| formula | space group | functional | result |
|---|---|---|---|
| Fe1 Ir3 Ru2 | P21/m | r2SCAN meta-GGA | magnetization M 0.00 μB per atom |
| Au1 Ca2 Ga3 | Fmmm | r2SCAN meta-GGA | mean Bader basin volume V_Bader of Ca 13.8 Å³; mean Bader basin volume V_Bader of Au 30.4 Å³; mean Bader basin volume V_Bader of Ga 23.9 Å³ |
| Pt4Sb | Imma | r2SCAN meta-GGA | mean Bader basin volume V_Bader of Pt 17.2 Å³; mean Bader basin volume V_Bader of Sb 15.2 Å³ |
| As2 K4 Zn1 | R-3m | r2SCAN+rVV10 shifted to the HSE06 gap | theoretical energy difference ΔE (absorption onset minus band gap) 0.73 eV; threshold energy for direct absorption of 10 per micrometer 2.72 eV; α_direct at λ = 589 nm 0.51 per μm; photovoltaic efficiency limit of a 0.5 μm film from direct optical transitions 14.7 % |